First-principles data

tetragonal GaGe5Y8 in I-4 by r2SCAN meta-GGA => worst-axis ρ_0λ 50.2 ×10⁻¹⁶ Ω m²
orthorhombic MnSbZr in Pnma by r2SCAN meta-GGA => maximum sphere-projected spin moment 3.58 μB, average spin splitting within 1 eV below the valence band maximum 0.050 eV, mean spin splitting ⟨ΔE_s⟩ of the empty bands (lowest 1 eV) 0.067 eV, highest degree of spin polarisation of an electric current 12 %, stabilization energy of the best altermagnetic state over the best competing magnetic state 7.0 meV per magnetic atom
hexagonal BaIn4Mg6 in P-6m2 by r2SCAN meta-GGA => average net Bader charge per Ba atom 1.19 e, average net Bader charge per Mg atom 1.36 e, average net Bader charge per In atom -2.34 e
monoclinic K2O4PmY in P2/m by r2SCAN meta-GGA (remark: 4f levels left out) => hull distance 7 meV per atom, crystallographic density D_x 4.67 g/cm3